First-principles data

At the DFT (PBEsol) level, Sc5GaN6 in P-6m2 shows an electron effective mass of 0.51 m0.

According to DFT (PBEsol), SnSi3O8 in P2/m, #10 ((001) plane strained biaxially by +1.6%, remaining dimensions unchanged) has an electron effective mass of 0.37 m0.

According to DFT (PBEsol), MgGeTi2O6 in R3, #146 ((11-20) biaxial strain, ε = -1.5%) (remark: doubtful) has an electron effective mass of 2.03 m0.

At the DFT (PBE) level, LuGaAl2S6 in R3 shows an electron effective mass of 0.26 m0.

At the DFT (PBEsol) level, rutile TiO2 in P42/mnm (remark: doubtful) shows an electron effective mass of 0.83 m0. In the lab, TiO2 (anatase, I41/amd) shows an electron mass of 1 m_e (single crystal).

At the WC level, Ga2PAs in P-4m2, #115 (at the lattice parameters of Al2PAs) shows an electron effective mass of 0.06 m0.

At the DFT (PBEsol) level, trigonal LiNbO3 (pressure: 6 GPa) (remark: doubtful) shows an electron effective mass of 1.06 m0.

At the r2SCAN meta-GGA level, Zn5SSe2Te2 in Imm2, #44 (-1.6% axial strain in the [100] direction) shows an electron effective mass of 0.14 m0.

According to DFT (PBEsol), Mg2HfTiO6 in I4/m has an electron effective mass of 0.35 m0.

According to rev-vdW-DF2, ScGe2SbTe5 in P3m1, #156 (remark: doubtful) has an electron effective mass of 0.25 m0.

According to DFT-LDA, SnPSe3 in P21/c, #14 (under uniaxial strain of -3% in the [100] direction, other dimensions fixed) (remark: doubtful: the k-points may have missed a band edge, or a crossing of bands) has an electron effective mass of 0.43 m0.

At the DFT (PBEsol) level, Ge2ZrSnO6 in R3m, #160 ((10-10) biaxial strain, ε = -1%) shows an electron effective mass of 0.71 m0.

At the DFT (PBEsol) level, K2NaAlF6 in Fm-3m shows an electron effective mass of 0.53 m0.

According to DFT-LDA, CdZnSe2 in P3m1, #156 has an electron effective mass of 0.07 m0.

According to PBEsol+D3, w-AlN (-1.6% axial strain in the [0001] direction) has an electron effective mass of 0.38 m0.

According to mBJ, chalcopyrite BeSiN2 in I-42d, #122 (under uniaxial strain of +1.6% in the [001] direction, other dimensions fixed) has an electron effective mass of 0.42 m0.